Crystal; Method; Remark; Result
Cl/WC(0001) (W-terminated, clean), single adatom; rev-vdW-DF2; the same calculation in r2SCAN+rVV10 missed its lab check on barriers; hopping diffusion barrier in the easiest direction 0.632 eV
lone Mo adatom on an Bi-doped Mo(110) surface (1/4 of top-layer sites substituted); r2SCAN+rVV10; "not checked against measurements; the adatom is metastable, as it's lower once it enters or rearranges the surface; it may sink or react before it hops; the adatom is partly embedded, or the surface buckles under it; the added element's arrangement is assumed"; hopping diffusion barrier in the easiest direction 1.307 eV
lone Mo adatom on two epitaxial Ti monolayers strained to the in-plane lattice of the underlying Ta(110); r2SCAN+rVV10; "not checked against measurements; the added element's arrangement is assumed"; hopping diffusion barrier in the easiest direction 0.149 eV
single Au adatom on the bare wurtzite ZnO(10-10) surface; HSE06//r2SCAN+rVV10; the same calculation in r2SCAN+rVV10 missed its lab check on barriers; "hopping diffusion barrier in the easiest direction 0.377 eV; hopping diffusion barrier in the second easiest direction 0.467 eV"
a single Cl adatom on Rh(110); PBEsol; the same calculation in r2SCAN+rVV10 missed its lab check on barriers; hopping diffusion barrier in the easiest direction 0.282 eV
H monomer on Al(110); RPBE; the same calculation in r2SCAN+rVV10 missed its lab check on barriers; "hopping diffusion barrier in the easiest direction 0.312 eV; hopping diffusion barrier in the second easiest direction 0.389 eV"
isolated Ga adatom on F-covered Si(111) (F bound 1:1 to the top-layer Si atoms); rev-vdW-DF2; "the same calculation in r2SCAN+rVV10 missed its lab check on barriers; an idealized termination"; hopping diffusion barrier in the easiest direction 0.095 eV
a single Cr adatom on bare β-Si3N4(0001); rev-vdW-DF2; "the same calculation in r2SCAN+rVV10 missed its lab check on barriers; a lower route may have been missed; the adatom is metastable, as it's lower once it enters or rearranges the surface; it may sink or react before it hops; it lies within the top layers, so is no ordinary adatom; functionals disagree on its spin; the surface is metastable, as it has a lower form"; hopping diffusion barrier in the easiest direction 1.443 eV
isolated Mo adatom on Au(111) under 3% biaxial tensile strain; RPBE; "not checked against measurements; a lower route may have been missed; a lower site may have been missed; the adatom is metastable, as it's lower once it enters or rearranges the surface; functionals disagree on its spin"; "hopping diffusion barrier in the easiest direction 0.673 eV; barrier for exchange with a surface atom 0.028 eV"
isolated F adatom on a 1T-ZrS2 monolayer; HSE06//r2SCAN+rVV10; "the same calculation in r2SCAN+rVV10 missed its lab check on barriers; the program warned about an electronic state; may depend on the cell and k-mesh"; hopping diffusion barrier in the easiest direction 0.767 eV
a single Ir adatom on Ir(111) with a quarter monolayer of C; r2SCAN+rVV10; "not checked against measurements; the search for paths was incomplete; a lower route may have been missed; the added element's arrangement is assumed"; hopping diffusion barrier in the easiest direction 1.762 eV
single Ti adatom on uncoated NiAl(110); rev-vdW-DF2; the same calculation in r2SCAN+rVV10 missed its lab check on barriers; "hopping diffusion barrier in the easiest direction 0.463 eV; hopping diffusion barrier in the second easiest direction 0.702 eV"
a single Mo adatom on Cu(100) with Cr in a quarter of its top layer; RPBE; "not checked against measurements; functionals disagree on its spin; the added element's arrangement is assumed"; "hopping diffusion barrier in the easiest direction 1.003 eV; hopping diffusion barrier in the second easiest direction 1.003 eV"
single Co adatom on bare rutile TiO2(110); r2SCAN+rVV10; "this method missed its lab check on barriers; the adatom is metastable, as it's lower once it enters or rearranges the surface; may depend on the cell and k-mesh; depends on the slab's thickness"; "hopping diffusion barrier in the easiest direction 0.597 eV; hopping diffusion barrier in the second easiest direction 1.320 eV"
a single N adatom on bare RuAl(110); rev-vdW-DF2; the same calculation in r2SCAN+rVV10 missed its lab check on barriers; hopping diffusion barrier in the easiest direction 1.183 eV
a single Co adatom on Re(0001); PBEsol; the same calculation in r2SCAN+rVV10 missed its lab check on barriers; hopping diffusion barrier in the easiest direction 0.346 eV